1. a regular As-As bond with added S near the interface of Al2O3 on As-terminated In0.5Ga0.5As(001), 1.2 Å into the In0.5Ga0.5As from interface 1, the upper As-terminated (001) face of In0.5Ga0.5As against Al2O3: DFT-HSE06 (remark: one site in one model; one charge is only metastable; this method missed its lab check) transition level above valence band of In0.5Ga0.5As (-1/-2) 0.67 eV
2. near-interface interstitial H atom in the pseudomorphic In0.5Ga0.5As-on-InP(001) stack, 1.1 Å from interface 1 on the InP side, binds 1 P when charged +1 and 2 In when charged -1: HISS (remark: one site in one model; one charge is only metastable; its depth differs with its charge; the same calculation in HSE06 missed its lab check) transition level above valence band of In0.5Ga0.5As (+1/0) 1.33 eV, transition level above valence band of In0.5Ga0.5As (+1/-1) 1.01 eV